HSE06 predicts that nitrogen replacing oxygen next to interstitial hydrogen in hafnon (HfSiO4) (charge -1, spin 1/2, about C1 symmetry, nucleus: O with 1 Si at 1.61 Å and 2 Hf at 2.18 to 2.19 Å, 2.19 Å from the atom with the most spin) (remark: this charge is never the stable one) has a principal component of A(¹⁷O) with the smallest absolute value of 4.90 MHz, an intermediate-magnitude principal value of the ¹⁷O hyperfine tensor of 8.92 MHz, a ¹⁷O principal hyperfine coupling constant (largest in magnitude) of 9.36 MHz and an A_iso^core(¹⁷O) of 0.04 MHz.
HSE06 predicts that magnesium replacing indium next to an indium vacancy in bixbyite In2O3 (charge -1, spin 1/2, on the In site with 6 O at a mean 2.18 Å and the In site with 6 O at a mean 2.19 Å, about C1 symmetry, nucleus: O with 4 In at 2.16 to 2.26 Å, 3.61 Å from the atom with the most spin) has a principal component of A(¹⁷O) with the smallest absolute value of -2.06 MHz, an intermediate-magnitude principal value of the ¹⁷O hyperfine tensor of -2.30 MHz, a ¹⁷O principal hyperfine coupling constant (largest in magnitude) of -11.2 MHz and an A_iso^core(¹⁷O) of 2.27 MHz.
HSE06 predicts that a vacancy of O in α-Al2O3 (R-3c) (charge +1, spin 1/2, about C2 symmetry, nucleus: O with 4 Al at 1.84 to 1.99 Å, 1.84 Å from the atom with the most spin, mean of 2 alike) has a principal component of A(¹⁷O) with the smallest absolute value of -7.58 MHz, an intermediate-magnitude principal value of the ¹⁷O hyperfine tensor of -7.61 MHz, a ¹⁷O principal hyperfine coupling constant (largest in magnitude) of -14.1 MHz and an A_iso^core(¹⁷O) of 1.44 MHz.
HSE06 predicts that Al on Zn's site next to interstitial O in InGaZnO4 (P2/m) (Ga and Zn ordered in rows, charge 0, spin 1/2, about C1 symmetry, nucleus: O with 1 Al at 1.79 Å, 1 Ga at 1.82 Å and 1 O at 2.05 Å, part of the defect and with the most spin) (remark: this charge is never the stable one) has a principal component of A(¹⁷O) with the smallest absolute value of 24.0 MHz, an intermediate-magnitude principal value of the ¹⁷O hyperfine tensor of 25.1 MHz, a ¹⁷O principal hyperfine coupling constant (largest in magnitude) of -237 MHz and an A_iso^core(¹⁷O) of 74.3 MHz.
HSE06 gives interstitial molybdenum in m-HfO2 (charge +2, spin 1, about Ci symmetry, nucleus: O with 1 Mo at 2.08 Å and 3 Hf at 2.10 to 2.22 Å, 2.08 Å from the atom with the most spin, mean of 2 alike) (remark: the ground state is unsure) a principal component of A(¹⁷O) with the smallest absolute value of 1.03 MHz, an intermediate-magnitude principal value of the ¹⁷O hyperfine tensor of 3.93 MHz, a ¹⁷O principal hyperfine coupling constant (largest in magnitude) of -7.98 MHz and an A_iso^core(¹⁷O) of 2.35 MHz.
HSE06 predicts that germanium replacing silicon next to nitrogen replacing oxygen in quartz (SiO2) (P3221) (charge +1, spin 1, about C1 symmetry, nucleus: O with 1 Si at 1.63 Å and 1 Ge at 1.71 Å, 2.7 Å from the atom with the most spin) has a principal component of A(¹⁷O) with the smallest absolute value of -4.64 MHz, an intermediate-magnitude principal value of the ¹⁷O hyperfine tensor of -5.77 MHz, a ¹⁷O principal hyperfine coupling constant (largest in magnitude) of -13.8 MHz and an A_iso^core(¹⁷O) of 2.23 MHz.
HSE06 predicts that carbon replacing oxygen in beta-Ga2O3 (charge +1, spin 1/2, on the O site with 3 Ga at a mean 1.87 Å, about Cs symmetry, nucleus: O with 4 Ga at 1.91 to 2.07 Å, 2.73 Å from the atom with the most spin, mean of 2 alike) (remark: this charge is never the stable one) has a principal component of A(¹⁷O) with the smallest absolute value of -3.70 MHz, an intermediate-magnitude principal value of the ¹⁷O hyperfine tensor of -3.85 MHz, a ¹⁷O principal hyperfine coupling constant (largest in magnitude) of -18.3 MHz and an A_iso^core(¹⁷O) of 3.84 MHz.
HSE06 gives nitrogen replacing oxygen in ordered Hf0.5Zr0.5O2 (Pc) (polar orthorhombic phase, Hf and Zr in alternate (001) planes, charge +2, spin 1/2, on the O site with 2 Hf and 1 Zr at a mean 2.11 Å, about C1 symmetry, nucleus: O with 2 Zr at 2.05 to 2.16 Å and 1 Hf at 2.10 Å, 2.57 Å from the atom with the most spin) a principal component of A(¹⁷O) with the smallest absolute value of -4.17 MHz, an intermediate-magnitude principal value of the ¹⁷O hyperfine tensor of -4.51 MHz, a ¹⁷O principal hyperfine coupling constant (largest in magnitude) of -20.9 MHz and an A_iso^core(¹⁷O) of 4.42 MHz.
HSE06 gives iron replacing titanium in rutile TiO2 (P42/mnm) (charge +1, spin 3/2, about C2v symmetry, nucleus: O with 3 Ti at 1.93 to 1.98 Å, 3.49 Å from the atom with the most spin, mean of 2 alike) (remark: this charge is never the stable one; the ground state is unsure) a principal component of A(¹⁷O) with the smallest absolute value of 0.28 MHz, an intermediate-magnitude principal value of the ¹⁷O hyperfine tensor of -0.40 MHz, a ¹⁷O principal hyperfine coupling constant (largest in magnitude) of -1.20 MHz and an A_iso^core(¹⁷O) of 0.22 MHz.
HSE06 predicts that antimony replacing zirconium in monoclinic ZrO2 (P21/c) (charge 0, spin 1/2, about C1 symmetry, nucleus: O with 3 Zr at 2.11 to 2.22 Å, 2.55 Å from the atom with the most spin) (remark: this charge is never the stable one) has a principal component of A(¹⁷O) with the smallest absolute value of -12.5 MHz, an intermediate-magnitude principal value of the ¹⁷O hyperfine tensor of -12.7 MHz, a ¹⁷O principal hyperfine coupling constant (largest in magnitude) of -31.6 MHz and an A_iso^core(¹⁷O) of 4.85 MHz.
HSE06 predicts that a zinc vacancy in wurtzite ZnO (charge +1, spin 3/2, about C3v symmetry, nucleus: O with 3 Zn at 1.91 Å, 3.41 Å from the atom with the most spin) has a principal component of A(¹⁷O) with the smallest absolute value of -1.19 MHz, an intermediate-magnitude principal value of the ¹⁷O hyperfine tensor of -1.19 MHz, a ¹⁷O principal hyperfine coupling constant (largest in magnitude) of -18.0 MHz and an A_iso^core(¹⁷O) of 5.69 MHz.